1. WMo3S3Te5 (Pm), -1.6% biaxial strain in the (001) plane: rev-vdW-DF2 volume 22 Å³ per atom
2. HgCd₄Te₅ (P3m1, no. 156): PBEsol formation energy -0.3 eV per atom
3. WBiI (P-6m2): MACE-MPA-0 (machine-learned potential) (remark: doubtful: it includes the strain energy of another functional's geometry) formation energy 0.6 eV per atom
4. BiBaLi (P6̄2m, no. 189), +2% axial strain along [0001] at fixed cross-section: SevenNet-0 (machine-learned potential) (remark: without LO-TO splitting) highest zone-center phonon 191 cm⁻¹
5. AlGaLu₂O₆ (R3, no. 146): PBEsol electron effective mass 0.35 electron masses
6. FeCoNi (Amm2), +3% biaxial strain in the (001) plane: PBEsol volume 11 Å³ per atom
7. TaCaO₃ (I4/mcm, no. 140): SevenNet-l3i5 (machine-learned potential) formation energy -2.8 eV per atom
8. Ge₅Si₃ (P3m1, no. 156), under biaxial strain of +3% in the (0001) plane: GFN1-xTB (tight binding) volume 24 Å³ per atom
9. rock-salt TiN (Fm-3m): PBEsol elastic constant C44 171.7 GPa, Poisson's ratio (Hill average) 0.227, longitudinal speed of sound in a polycrystal 10.16 km/s, transverse speed of sound in a polycrystal 6.040 km/s, elastic Debye temperature 947.1 K; vs expt.: C44 163 GPa (cubic), Poisson's ratio 0.19 (cubic), longitudinal speed of sound 9.4 km/s (Brillouin scattering), transverse speed of sound 5.72 km/s (Brillouin scattering), Debye temperature 636 K (rock-salt (B1))
10. NaPbAs (P42/mmc): PBEsol density 5.610 g/cm³, mean distance to the nearest neighbour 2.780 Å, lattice constant a 5.246 Å, lattice constant c 6.564 Å, mean distance from the Na site to its 2 nearest neighbours 2.623 Å
11. In4PAs2Sb (Pm): MACE-MPA-0 (machine-learned potential) shear modulus (Hill average) 19.83 GPa, Young's modulus (Hill average) 52.61 GPa
12. HfCuF₆ (P1̄, no. 2): PET-MAD-S 1.6 (machine-learned potential) (remark: doubtful) bulk modulus 24 GPa
13. Al₂FeLaO₆ (I4̄2m, no. 121): PBEsol (remark: not the ground state) hole mass (harmonic mean over directions) 0.895 m_e, largest spin moment on one atom 3.703 μB
14. zinc hexafluorostannate (Pm, no. 6): HSE06@PBE computed smallest direct gap 4.087 eV
15. germanium carbide (Imm2, no. 44): LDA volume 14 Å³ per atom
16. VAlZn₄O₈ (P2/m, no. 10): PBE lattice constant a 5.243 Å, lattice constant b 2.985 Å, lattice constant c 9.434 Å, density 5.270 g/cm³, mean distance to the nearest neighbour 1.908 Å, β of the conventional cell 94.24 °